{"formula": "titanium aluminum carbide (Ti2AlC)", "sg": "P6_3/mmc", "case": "slip by 1/3[11-20] on the (0001) plane, glide plane in the 2.28 Å interlayer gap", "xc": "LDA on r2SCAN geometries", "remark": "not checked against measurements", "unstable stacking-fault energy, relaxed only along the normal [mJ/m²]": 1473}
{"formula": "Cu3Au", "sg": "Pm-3m", "case": "slip by 1/2[1-10] on (111), between atomic planes 2.19 Å apart, under 2% compressive biaxial strain in the plane", "xc": "RPBE on r2SCAN geometries", "remark": "not checked against measurements", "unstable stacking-fault energy, relaxed only along the normal [mJ/m²]": 386, "generalised stacking fault energy at complete slip, with relaxation restricted to the normal direction [mJ/m²]": 96.1}
{"formula": "Cu-Pt compound Cu3Pt", "sg": "Pm-3m", "case": "slip by 1/2[1-10] on the (111) plane, glide plane in the 2.13 Å interlayer gap", "xc": "LDA on r2SCAN geometries", "remark": "not checked against measurements", "unstable stacking-fault energy, relaxed only along the normal [mJ/m²]": 670, "generalised stacking fault energy at complete slip, with relaxation restricted to the normal direction [mJ/m²]": 78.9}
{"formula": "indium nitride (InN)", "sg": "P6_3mc", "case": "slip by 1/3[1-100] on the (0001) plane, slip between the narrowly spaced planes (glide set), 10×10²⁰ conduction electrons per cubic centimetre", "xc": "LDA on r2SCAN geometries", "remark": "not checked against measurements", "unstable stacking-fault energy, relaxed only along the normal [mJ/m²]": 1473, "generalised stacking fault energy at complete slip, with relaxation restricted to the normal direction [mJ/m²]": 55.8}
{"formula": "W", "sg": "Im-3m", "case": "slip by 1/2[1-11] on (110), under 3% tensile strain along the plane's normal, counting the work against that constant stress", "xc": "DFT-r2SCAN", "remark": "not checked against measurements", "unstable stacking-fault energy, relaxed only along the normal [mJ/m²]": 1658, "position of the unstable stacking fault as a fraction of the slip vector (normal relaxation only)": 0.5, "maximum restoring stress, relaxation along the plane normal only [GPa]": 19.38}
{"formula": "AlSb", "sg": "F-43m", "case": "slip by 1/2[1-10] on (111), in the shuffle set, under 3% tensile strain along the plane's normal, counting the work against that constant stress", "xc": "LDA on r2SCAN geometries", "remark": "not checked against measurements", "unstable stacking-fault energy, relaxed only along the normal [mJ/m²]": 866}
{"formula": "gallium antimonide (GaSb)", "sg": "F-43m", "case": "slip by 1/2[1-10] on the (111) plane, on the shuffle plane, electron density ne = 2×10²⁰ /cm³ (free carriers)", "xc": "DFT-r2SCAN", "remark": "not checked against measurements", "unstable stacking energy, atoms relaxed laterally as well as along the fault normal [mJ/m²]": 933, "position of the unstable stacking fault as a fraction of the slip vector (normal and lateral relaxation)": 0.5}
{"formula": "Ag-Sn compound Ag3Sn", "sg": "Pmmn", "case": "[010](201) slip, glide-plane interlayer distance 1.70 Å, b the shortest and a the longest cell axis", "xc": "PBEsol on r2SCAN geometries", "remark": "not checked against measurements", "unstable stacking-fault energy, relaxed only along the normal [mJ/m²]": 864}
{"formula": "Ru-Al compound RuAl", "sg": "Pm-3m", "case": "slip by 1/2[1-11] on the (110) plane, 2% biaxial compressive strain in the plane", "xc": "DFT-r2SCAN", "remark": "not checked against measurements; this method probably overstates the magnetism", "unstable stacking-fault energy, relaxed only along the normal [mJ/m²]": 1147, "position of the unstable stacking fault as a fraction of the slip vector (normal relaxation only)": 0.52, "maximum restoring stress, relaxation along the plane normal only [GPa]": 14.31, "generalised stacking fault energy at complete slip, with relaxation restricted to the normal direction [mJ/m²]": 584}
{"formula": "ZnO", "sg": "P63mc", "case": "slip by 1/3[-12-10] on (10-10), between atomic planes 1.85 Å apart, under 2% tensile biaxial strain in the plane", "xc": "LDA on r2SCAN geometries", "remark": "not checked against measurements", "unstable stacking-fault energy, relaxed only along the normal [mJ/m²]": 1303}
{"formula": "indium antimonide (InSb)", "sg": "F-43m", "case": "slip by 1/2[1-10] on the (111) plane, shuffle set, 2% biaxial tensile strain in the slip plane", "xc": "LDA on r2SCAN geometries", "remark": "not checked against measurements", "unstable stacking-fault energy, relaxed only along the normal [mJ/m²]": 683}
{"formula": "Au-Al compound AuAl2", "sg": "Fm-3m", "case": "slip by 1/2[110] on the (001) plane, glide plane in the 1.50 Å interlayer gap", "xc": "RPBE on r2SCAN geometries", "remark": "not checked against measurements", "unstable stacking-fault energy, relaxed only along the normal [mJ/m²]": 1669}